Simulation summary

formula, symmetry, case, theory, remark, result
"GaN, layered hexagonal, buckling suppressed by constraint, Gd dopant on 25% of cation sites", -, "stress-free, one quasi-random Ga36Gd12N48 cell", r²SCAN, not checked against measurements, unit-cell dimension a 3.485 angstrom; lattice constant c 4.899 angstrom
amorphous HfO2 surface with an OH density of 6.7 nm⁻², -, "reaction O-H* + HfCl4 → O-HfCl3* + HCl at a full inhibitor layer of trimethoxy(propyl)silane (bound by Si(nPr)(OMe)3 + H* → SiC5H13O2* + CH4O; 2.5 per nm²), less one molecule per cell,, 1.19 nm² cell, gas at 10 Pa", transition-state theory on rev-vdW-DF2//r2SCAN+rVV10, not checked against measurements; one patch of a glass that a learned potential made; with estimated vibrations, "log10 of the net rate per site in s⁻¹ at 150 °C, ignoring competing reactions 3.9; log10 of the net rate per site in s⁻¹ at 250 °C, ignoring competing reactions 4.1; log10 of the net rate per site in s⁻¹ at 350 °C, ignoring competing reactions 4.0"
clean TiN(100), -, "reaction pyrrole → C4H4N* + H* (by C-H scission, on the surface's metal atoms), 1.16 nm² cell", RPBE//r2SCAN+rVV10, not checked against measurements, "final-state energy with products adsorbed, relative to reactants at infinite separation 1.17 eV"
Sc4BCl6, "Pbam, orthorhombic", "r2SCAN structure, axes c < a < b", r2SCAN + Boltzmann transport with a constant mean free path, this method missed its lab check; so anisotropic that a polycrystal's value can lie far from the mean, "ordinary RH at 295 K (H ∥ a, low-field limit, negative if electron-like) -15.5 ×10⁻¹⁰ m³/C; low-field ordinary Hall constant at 295 K for a field applied along the b direction (positive if hole-like) -15.7 ×10⁻¹⁰ m³/C; RH (ordinary, B → 0, B ∥ c, T = 295 K, negative if electron-like) -105 ×10⁻¹⁰ m³/C; 295 K ordinary Hall coeff. (low field, avg. over directions, − for electrons, + for holes) -45.2 ×10⁻¹⁰ m³/C"
zinc blende GaN with Gd on 4.17% of the cation sites, -, "stress-free, one quasi-random Ga46Gd2N48 cell", GGA-PBEsol, not checked against measurements, unit-cell dimension a 4.531 angstrom
gas-phase reaction Ti(tBu)(OMe)3 → TiH(OMe)3 + Me2C=CH2, -, -, CCSD(T)//PBE0-D3(BJ), not checked against measurements, reaction enthalpy ΔHr at T = 298 K 112.3 kJ/mol
conversion of surface-bound O2 to 2 O adatoms on the Ru(0001) facet with an EtCp surface density of 1.9 per nm², -, 1.59 nm² cell, r2SCAN+rVV10//rev-vdW-DF2, "the same calculation in rev-vdW-DF2 missed its lab check on clean surfaces' barriers; an adsorbed state may be short-lived; no saddle, as the path falls straight to the products", "barrier along the proposed path, relative to the adsorbed reactant 0.03 eV"
amorphous-phase InGaZnO4, -, "In atom (neighbours O at 2.11, 2.12, 2.20 and 2.24 Å; H at 1.78 Å; nearest metal Zn at 3.01 Å; 1.78 Å from the defect) at an O vacancy holding one H (charge -1; as H on metal; the missing O was bonded to 2 In and 1 Zn; nearest metals In at 2.0 Å, In at 2.1 Å, Zn at 2.4 Å, Ga at 2.8 Å and Ga at 2.9 Å)", r2SCAN ΔSCF, "not checked against measurements; a learned potential made the glass; metals trap two of the electrons, and in HSE06 such forms are almost never as stable as charge +1; without the cell's charged background, about 0.2 eV higher per unit of positive charge", "In 3d chemical shift in binding energy, referenced to the average of all In sites in the defect-free film 0.16 eV"
surface reaction IrF_ads → Ir_ads + F_ads on the Si termination of IrSi(011) (cell parameters b < a < c), -, -, harmonic transition-state theory on optB88-vdW//rev-vdW-DF2, the same calculation in rev-vdW-DF2 missed its lab check on barriers; the saddle has no imaginary mode on a rigid slab; an earlier saddle may be higher, "log10 of the forward rate coefficient in s⁻¹ at 200 °C 6.5; log10 of the forward rate coefficient in s⁻¹ at 300 °C 7.5; log10 of the forward rate coefficient in s⁻¹ at 400 °C 8.1; log10 kb (s⁻¹ per site, unit coverages) at 300 °C -1.0"
F/NiSi2(111) adlayer system with atomic F on the Si termination, -, 1.15 nm² cell, optB88-vdW//rev-vdW-DF2, not checked against measurements, "adsorbate formation energy averaged over the layer, 0.9 nm⁻², with the chemical potential set by F2(g) -4.29 eV; adsorbate formation energy averaged over the layer, 2.6 nm⁻², with the chemical potential set by F2(g) -4.28 eV; adsorbate formation energy averaged over the layer, 5.2 nm⁻², with the chemical potential set by F2(g) -4.16 eV; adsorbate formation energy averaged over the layer, 7.8 nm⁻², with the chemical potential set by F2(g) -4.07 eV"
first intermediate in the aqueous cleavage of the Si-N bond of Si(NHSiH3)3-NH2 (a cluster model of silicon nitride) by H3PO4 with H3O⁺, -, "3 further explicit waters, etchant at 1 mol/L, its parts already together, associative path; at this point: adduct", B3LYP-D4/C-PCM, -, r(Si–N_leaving) 2.033 angstrom; length of the new Si-O bond 1.822 angstrom; angle between the newly formed bond and the leaving-group bond 177 deg
"amorphous mixed oxide of indium, gallium and zinc in the atomic proportions 2:2:1", -, "O atom (bonded to 1 In, 1 Ga and 1 Zn at 1.82 to 2.17 Å), defect-free, quenched sample 6", HSE06 on r2SCAN geometries, such values missed their lab check; a learned potential made the glass, oxygen-17 quadrupolar coupling C_Q 4.70 MHz
gaseous mmp⁺, -, "rearranged, cation of: 1-methoxy-2-methyl-2-propoxyl radical", ωB97M-V//ωB97X-D3(BJ), -, lowest-energy spin multiplicity 1
CuAl2, I4/mcm, "jump of one host Al atom into a neighboring Al vacancy, 2.85 Å jump with fractional vector 0.18, 0.18, -0.5", RPBE, not checked against measurements, migration barrier 0.52 eV
single Si vacancy at the Si-terminated (10-11) surface of C40 TaSi2, -, top atoms shifted to the lowest form found in the cut's own cell, GGA-PBEsol, the same calculation in r2SCAN missed its lab check on pure metals' adatoms; its lowest form is 2 × Si vacancy plus Si adatom; a lower path may exist, "migration barrier parallel to [010] 1.20 eV; diffusion activation energy Q = E_f + Em along [010], stoichiometric crystal at 300 °C 1.62 eV; migration energy in the [010] direction referenced to the lowest metastable state on the path 1.19 eV; migration barrier perpendicular to [010] 1.44 eV; diffusion activation energy normal to [010], including the defect formation energy, for the stoichiometric crystal at 300 °C 1.85 eV; ΔE_mig (⊥ [010], relative to lowest metastable state on path) 1.42 eV"
W, Im-3m, "jump of one solute Rh atom into a neighboring W vacancy, 2.74 Å jump with fractional vector 0.5, 0.5, 0.5", GGA-PBEsol, not checked against measurements, migration barrier 1.00 eV
single Mo atom adsorbed on the Cu(111) surface at a biaxial tensile strain of 1.5%, -, -, RPBE, not checked against measurements, adatom migration barrier for hopping in the most favorable direction 0.020 eV
Mo(CH2CCH2)Cp(CO)2 adsorbed on Mo(111), -, -, rev-vdW-DF2, -, nearest-neighbour distance from adsorbate Mo to surface Mo 2.82 angstrom; shortest C–Mo bond length between adsorbate and surface 2.12 angstrom; shortest H–Mo bond length between adsorbate and surface 2.17 angstrom; shortest O–Mo bond length between adsorbate and surface 2.07 angstrom; d_max(Mo-C) within the adsorbate 2.36 angstrom; d_max(C-C) within the adsorbate 1.49 angstrom
metathesis reaction ZnCl2 + Si2H6 → ZnHCl + SiH3SiH2Cl in the gas phase, -, -, ωB97X-D3(BJ), -, "entropy change from separated reactants to the transition state on the singlet potential energy surface at 298 K and 1 bar -140.1 J/(mol K); ΔZPE‡ (singlet, relative to separated reactants) 3.3 kJ/mol"
W(CO)5 adspecies on the Si termination of tetragonal WSi2(112), -, -, rev-vdW-DF2, -, d_max(C-O) within the adsorbate 1.45 angstrom
O2 as a molecular interstitial in an amorphous oxide with cation composition Ga:Zn = 1:5, -, "charge -1, as a superoxide ion, with O bonded to Zn at 2.05 Å, and O bonded to Zn at 2.02 Å", r²SCAN, a learned potential made the glass, O–O bond length 1.333 angstrom; highest harmonic vibrational frequency of the defect atoms (host fixed) 1174 cm⁻¹; mean Bader atomic charge QB of the specified O atoms -0.40 e
adatom of aluminum on the Al–Ru-terminated (112) facet of Ru2Al3 in the Os2Al3 structure, -, "ideal cut, lowest-energy termination", r2SCAN + transition-state theory with r2SCAN vibrations, this method missed its lab check on pure metals' adatoms; uses lower magnetic states in which it wasn't relaxed; this ideal face wouldn't be stable in equilibrium, "log₁₀(D∥ / cm² s⁻¹) of the defect at 300 °C, parallel to [-110] -9.9"
gas-phase ion-pair formation e⁻ + MoCp(CO)3 → Mo(CO)3⁺ + Cp⁻ + e⁻, -, -, r2SCAN-D4//ωB97X-D3(BJ), not checked against measurements, 0 K thermochemical limit for the reaction 10.21 eV
surface reaction C5H5* + O* → cyclo[CCHCHCHCH]* + OH* over Co(0001), -, -, r2SCAN+rVV10//rev-vdW-DF2, not checked against measurements, reaction energy for separately adsorbed reactants and products 0.81 eV
"zincblende Al0.75Sc0.25N containing substitutional Zn (2.08 at.%, cation basis) and O (2.08 at.%, anion basis)", -, "stress-free, one quasi-random Al35Sc12ZnN47O cell", r²SCAN, not checked against measurements, unit-cell dimension a 4.499 angstrom
amorphous HfO2 MIM capacitor with Pt(111) electrodes, -, O atom (bonded to 4 Hf at 2.12 to 2.25 Å; 5.2 Å into the amorphous HfO2 from the electrode's outer plane) in a stack, PBEsol ΔSCF on r2SCAN geometries, "atoms' shifts narrowly missed their lab check; one small model of the interface; the stack has a lower, rebuilt form; the shift's zero is unsure by a few tenths of an eV", O 1s binding energy shift relative to the average in amorphous HfO2 at 3 to 5.5 Å from the metal -0.25 eV; initial-state O 1s CLS relative to the average line 3 to 5.5 Å into the amorphous HfO2 from the metal -0.25 eV; core-hole screening contribution to the O 1s shift with respect to the average line in the amorphous HfO2 between 3 and 5.5 Å from the metal 0.00 eV
amorphous In-Ga oxide (In:Ga = 3:1), -, "O atom (bonded to 3 In at 2.04 to 2.08 Å), defect-free, quenched sample 2", LAK on r2SCAN geometries, such values missed their lab check; a learned potential made the glass, oxygen-17 quadrupolar coupling C_Q 4.50 MHz
electron-induced dipolar dissociation (DD) of an isolated PdH molecule into Pd⁺ and H⁻, -, -, CCSD(T)//ωB97X-D3(BJ), "not checked against measurements; includes a large, rough spin-orbit shift", 0 K thermochemical limit for the reaction 9.85 eV
a-SiO2 with 4.1 Si-CH3 groups/nm², -, "etch step (*O)3Si(CH3) + HF(g) → (*O)2SiF(CH3) + *OH (HF breaking the Si-O back bond), at the Si that starts bonded to O at 1.62, O at 1.64, O at 1.67 and C at 1.85 Å, whose 1.62 Å bond breaks, 1.45 nm² cell", transition-state theory on rev-vdW-DF2//r2SCAN+rVV10, r2SCAN+rVV10 missed its lab check on barriers; may include the release of crowding strain; one patch of a glass that a learned potential made; one site of one small amorphous model, "log₁₀[r(1 Torr, 25 °C)/s⁻¹] for reaction from the gas phase (r per free site) -8.5; log₁₀[r(1 Torr, 250 °C)/s⁻¹] for reaction from the gas phase (r per free site) -3.9; log₁₀[r(1 Torr, 600 °C)/s⁻¹] for reaction from the gas phase (r per free site) -1.3; decadic logarithm of the barrier-crossing rate constant in s⁻¹ from the adsorbed state at 25 °C -5.2; decadic logarithm of the barrier-crossing rate constant in s⁻¹ from the adsorbed state at 250 °C 2.0; decadic logarithm of the barrier-crossing rate constant in s⁻¹ from the adsorbed state at 600 °C 5.8"
4H-SiC, "P63mc, hexagonal", "nitrogen in an interstitial position, 4H polytype, charge 0, spin 1/2, about Cs symmetry, nucleus: N with 1 C at 1.37 Å and 2 Si at 1.69 to 1.71 Å, part of the defect, 1.37 Å from the atom with the most spin", r2SCAN on HSE06 geometries, -, ¹⁴N NQCC -3.34 MHz; integrated spin magnetization in the atom's Voronoi volume 0.070 electrons
Rh, "Fm-3m, cubic", "under a constant hydrostatic pressure of 8 GPa, in shear on (111) along [11-2], other stresses relaxed, stress and strain counted from the hydrostatic state", r²SCAN, not checked against measurements, "τ_ideal (true shear stress, first peak) 13.6 GPa; engineering shear strain at peak shear stress 14 %"
Nb(CH3)3Cl2(a) → Nb(CH3)3Cl(a) + Cl(a) on the Si-terminated (10-12) face of NbSi2, -, -, harmonic transition-state theory on RPBE//rev-vdW-DF2, "the barrier may be too low, as DFT didn't follow the whole path", "log10 kb (s⁻¹ per site, unit coverages) at 300 °C 2.5; log10 of the reactive sticking coefficient at 300 °C -13.7"